DFT results

| compound | symmetry | functional | remark | result |
|---|---|---|---|---|
| Nb2TiNi | P4mm, no. 99 | GGA-PBEsol | doubtful: the cell is unstable against strain in DFT | elastic constant C11 235.8 GPa; elastic constant C12 115.0 GPa; elastic constant C13 164.6 GPa; elastic constant C33 232.3 GPa; elastic constant C44 40.11 GPa |
| BaMg4La | F-43m, no. 216 | PET-OMat-S (machine-learned potential) | - | elastic constant C11 29.35 GPa; elastic constant C12 24.33 GPa; elastic constant C44 -0.56 GPa |